First-principles data

diamond cubic Si, Ag on a lattice site, charge -1, spin 1, about C3v symmetry, nucleus: Si with 3 Si at 2.32 to 2.35 Å and 1 Ag at 2.46 Å, 2.46 Å from the atom with the most spin, mean of 3 alike | r2SCAN on HSE06 geometries (remark: the ground state is unsure) | N↑ − N↓ in the atom's Voronoi cell: 0.279 electrons